Calculations on In2Sr10N3 (C2/m) with r²SCAN+rVV10 yield an electrons per atom (filled shells, In 5s) of 1.6, a band centre from the Fermi level (filled shells, In 5s) of -4.88 eV, an electrons per atom (filled shells, In 5p) of 3.7, a band centre from the Fermi level (filled shells, In 5p) of -0.71 eV, an electrons per atom (filled shells, N 2p) of 4.8 and a band centre from the Fermi level (filled shells, N 2p) of -2.01 eV.
Calculations on BiAg2Rb4As (Amm2) with r²SCAN+rVV10 yield an electrons per atom (filled shells, Bi 6p) of 4.5, a band centre from the valence band top (filled shells, Bi 6p) of -0.82 eV, an electrons per atom (filled shells, As 4s) of 1.8, a band centre from the valence band top (filled shells, As 4s) of -9.44 eV, an electrons per atom (filled shells, As 4p) of 4.5 and a band centre from the valence band top (filled shells, As 4p) of -0.90 eV.
With r²SCAN, we obtain for simonite (HgTlAs3S6) an electrons per atom (filled shells, Tl 6s) of 2.0, a band centre from the valence band top (filled shells, Tl 6s) of -4.09 eV, an electrons per atom (filled shells, Tl 6p) of 0.9, an electrons per atom (filled shells, Hg 5d) of 9.9, a band centre from the valence band top (filled shells, Hg 5d) of -6.36 eV and an electrons per atom (filled shells, As 4s) of 1.8.
Calculations on SnIn3Ca4 (P4/mmm) with r²SCAN yield an electrons per atom (filled shells, Sn 5p) of 3.5 and a band centre from the Fermi level (filled shells, Sn 5p) of -2.04 eV.
Calculations on FeMg2BiO6 (R3) with r²SCAN+U yield an electrons per atom (filled shells, Bi 6s) of 1.0, a band centre from the valence band top (filled shells, Bi 6s) of -9.06 eV, an electrons per atom (filled shells, Bi 6p) of 1.1, a band centre from the valence band top (filled shells, Bi 6p) of -4.17 eV, an electrons per atom (filled shells, Fe 3d) of 5.6 and a band centre from the valence band top (filled shells, Fe 3d) of -5.52 eV.
With r²SCAN+U, we obtain for AcMoP2O8 (P-3) an electrons per atom (filled shells, P 3p) of 1.0, a band centre from the valence band top (filled shells, P 3p) of -6.28 eV, an electrons per atom (filled shells, O 2p) of 4.9 and a band centre from the valence band top (filled shells, O 2p) of -3.98 eV.
With r²SCAN+U, we obtain for NiSeO2 (P1) an electrons per atom (filled shells, Ni 3d) of 8.2, a band centre from the valence band top (filled shells, Ni 3d) of -3.85 eV, an electrons per atom (filled shells, Se 4p) of 3.0, a band centre from the valence band top (filled shells, Se 4p) of -3.95 eV, an electrons per atom (filled shells, O 2p) of 4.8 and a band centre from the valence band top (filled shells, O 2p) of -4.23 eV.
Calculations on CsSbTeO6 (Imma) with r²SCAN yield an electrons per atom (filled shells, Cs 5p) of 6.0, a band centre from the valence band top (filled shells, Cs 5p) of -5.50 eV, an electrons per atom (filled shells, Sb 5s) of 0.6, a band centre from the valence band top (filled shells, Sb 5s) of -8.29 eV, an electrons per atom (filled shells, Sb 5p) of 1.1 and a band centre from the valence band top (filled shells, Sb 5p) of -4.91 eV.
Calculations on ZnK2I2Br2 (Ama2) with r²SCAN+rVV10 yield an electrons per atom (filled shells, Br 4p) of 5.7 and a band centre from the valence band top (filled shells, Br 4p) of -1.46 eV.
With r²SCAN, we obtain for YI3O9 (P2_1/c) an electrons per atom (filled shells, Y 4d) of 1.1, a band centre from the valence band top (filled shells, Y 4d) of -3.25 eV, an electrons per atom (filled shells, I 5p) of 2.2, a band centre from the valence band top (filled shells, I 5p) of -4.89 eV, an electrons per atom (filled shells, O 2p) of 4.9 and a band centre from the valence band top (filled shells, O 2p) of -2.13 eV.
Calculations on GaCdLi3 (P2_1/m) with r²SCAN yield an electrons per atom (filled shells, Cd 4d) of 10, a band centre from the Fermi level (filled shells, Cd 4d) of -9.14 eV, an electrons per atom (filled shells, Ga 4s) of 1.3, a band centre from the Fermi level (filled shells, Ga 4s) of -6.18 eV, an electrons per atom (filled shells, Ga 4p) of 3.0 and a band centre from the Fermi level (filled shells, Ga 4p) of -2.22 eV.
Calculations on ZnLa6Si2 (Immm) with r²SCAN yield an electrons per atom (filled shells, La 5d) of 2.3, a band centre from the Fermi level (filled shells, La 5d) of -1.27 eV, an electrons per atom (filled shells, La 4f) of 0.1, a band centre from the Fermi level (filled shells, La 4f) of -1.00 eV, an electrons per atom (filled shells, Zn 3d) of 9.9 and a band centre from the Fermi level (filled shells, Zn 3d) of -6.88 eV.